Computed values

r2SCAN+rVV10 predicts that Cs4ZnSe3 in P213 has a calculated energy gap of 2.70 eV.